Computed values

Q: What does HSEsol give for a (100)-oriented surface of tetragonal Ag2RhZr (space group I4/mmm) (slab thickness = 3.8 Å) (remark: doubtful: it includes the strain energy of another functional's geometry)?
A: The surface energy is 1.77 J/m².

Task: estimate the DFT (r2SCAN) result for a (101)-oriented surface of tetragonal SnAu2 (space group I4/mmm) (slab thickness = 17.0 Å).
Answer: surface energy 0.58 J/m²

Task: estimate the PET-OMAD-S (machine-learned potential) result for a (10-11)-oriented surface of rhombohedral Al2HfSc4 (space group R-3m) (slab thickness = 12.3 Å).
Answer: surface energy 1.47 J/m²

Task: estimate the HSE12s result for a (11-20)-oriented surface of rhombohedral NiCo2Fe2 (space group R3m) (slab thickness = 4.9 Å) (remark: doubtful: it includes the strain energy of another functional's geometry).
Answer: surface energy 1.58 J/m²

Q: What does DFT (r2SCAN) give for the (100) surface of La2RhAl4Ge2 (space group I4/mmm) (4.3 Å film)?
A: The surface energy is 1.27 J/m².

Q: What does DFT (r2SCAN) give for a (11-20)-oriented surface of hexagonal Sc2SbTe (space group P63/mmc) (slab thickness = 10.2 Å)?
A: The surface energy is 0.92 J/m².

Task: estimate the optB88-vdW result for a (001)-oriented surface of monoclinic PdFeSb4 (space group P21/c) (slab thickness = 6.4 Å) (remark: doubtful: it includes the strain energy of another functional's geometry).
Answer: surface energy 0.75 J/m²

Task: estimate the mBEEF result for a (100)-oriented surface of tetragonal ZnLiRbO2 (space group I-4m2) (slab thickness = 7.0 Å) (remark: doubtful: it includes the strain energy of another functional's geometry).
Answer: surface energy 0.65 J/m²

Q: What does HSE12s give for a (110)-oriented surface of B2 RuV (space group Pm-3m) (slab thickness = 10.5 Å) (remark: doubtful: it includes the strain energy of another functional's geometry)?
A: The surface energy is 2.44 J/m².

Task: estimate the DFT (PBEsol) result for a (010)-oriented surface of monoclinic Mn3NaO6 (space group C2/m) (slab thickness = 12.6 Å).
Answer: surface energy 1.26 J/m²

Task: estimate the rev-vdW-DF2 result for a (110)-oriented surface of orthorhombic MoTa3Si2 (space group Fmm2) (slab thickness = 8.7 Å) (remark: doubtful: it includes the strain energy of another functional's geometry).
Answer: surface energy 2.67 J/m²

Q: What does HISS give for a (110)-oriented surface of tetragonal Rh2FeTi3 (space group P4/mmm) (slab thickness = 6.2 Å) (remark: doubtful: it includes the strain energy of another functional's geometry)?
A: The surface energy is 2.63 J/m².

Task: estimate the DFT (r2SCAN) result for a (100)-oriented surface of orthorhombic AuV5 (space group Cmmm) (slab thickness = 8.7 Å).
Answer: surface energy 2.53 J/m²

Task: estimate the DFT (LDA) result for a (110)-oriented surface of tetragonal CoB (space group I41/amd) (slab thickness = 6.2 Å) (remark: doubtful: it includes the strain energy of another functional's geometry).
Answer: surface energy 2.80 J/m²

Task: estimate the r2SCAN+SOC result for the (11-20) surface of CaHgO2 (space group R-3m) (3.6 Å film) (remark: doubtful: it includes the strain energy of another functional's geometry).
Answer: surface energy 0.56 J/m²

Q: What does DFT (r2SCAN) give for a (100)-oriented surface of tetragonal Mn2ZrP2 (space group I4/mmm) (slab thickness = 3.8 Å) (remark: doubtful: it includes the strain energy of another functional's geometry)?
A: The surface energy is 2.26 J/m².

Q: What does HSEsol give for a (100)-oriented surface of orthorhombic NiSrGe2 (space group Cmmm) (slab thickness = 4.1 Å) (remark: doubtful: it includes the strain energy of another functional's geometry)?
A: The surface energy is 1.01 J/m².

Task: estimate the DFT (r2SCAN) result for a (100)-oriented surface of tetragonal CoNa3O2 (space group P42/mnm) (slab thickness = 9.3 Å) (remark: doubtful: the cells may be in different spin or electronic states, so their differences needn't come from the stated change).
Answer: surface energy 0.52 J/m²

Q: What does DFT (PBEsol) give for a (11-20)-oriented surface of rhombohedral AlCdAsSe (space group R3m) (slab thickness = 8.2 Å)?
A: The surface energy is 0.51 J/m².

Q: What does PET-OMat-S (machine-learned potential) give for a (100)-oriented surface of tetragonal In3Ag2 (space group P4/mbm) (slab thickness = 3.7 Å)?
A: The surface energy is 0.53 J/m².

Q: What does DFT (PBEsol) give for a (010)-oriented surface of monoclinic Pb5S2SeTe2 (space group C2/m) (slab thickness = 4.4 Å)?
A: The surface energy is 0.25 J/m².

Task: estimate the DFT (r2SCAN) result for a (110)-oriented surface of tetragonal InMnTi2 (space group P4/mmm) (slab thickness = 6.4 Å).
Answer: surface energy 1.85 J/m²

Q: What does MS-PBEl give for the (100) surface of SrNbIr (space group P4/nmm) (6.8 Å film) (remark: doubtful: it includes the strain energy of another functional's geometry)?
A: The surface energy is 1.36 J/m².

Task: estimate the HSEsol result for a (100)-oriented surface of orthorhombic IrLaCa2 (space group Pnma) (slab thickness = 7.5 Å) (remark: doubtful: it includes the strain energy of another functional's geometry).
Answer: surface energy 0.70 J/m²